DFT results

## Σ13 (320)[001] symmetric tilt grain boundary in fcc Cu, pulled along its normal at 0 K with the lateral lattice held, 50-site bicrystal 3.6 Å across at its narrowest with boundaries 13 Å apart, 450 eV cutoff, strain counted from the clean bicrystal's length
r²SCAN results
most-elongated Cu-Cu bond distance at the stress peak: 3.29 angstrom
radius of the largest empty sphere at the stress maximum, to the nearest atomic centre: 2.2 angstrom
maximum relative lateral slip of neighbor atoms at the stress maximum: 0.1 angstrom